Crystal	System	Theory	IAO charge on the central W atom [e]	Intrinsic atomic orbital (IAO) charge of the departing oxygen [e]
third transition state (TS3) in the mechanism by which HBr breaks the W–O bond of WO2(OH)-OWO2OH (a cluster representing WO3) in water	3 further explicit waters, etchant at 1 mol/L, its parts already together, a path on which the metal first binds the new group; at this point: W-O breaks	ωB97M-V/SMD//B3LYP-D4	1.95	-0.81